{"formula": "InPd₂Yb₂", "sg": "P4/mbm", "xc": "DFT-LDA", "remark": "doubtful: the average over energy may be far from the value at the Fermi level itself, and can even change the other way", "electronic DOS in a window of about ±0.4 eV centered on the Fermi energy [states/eV per atom]": 4.535}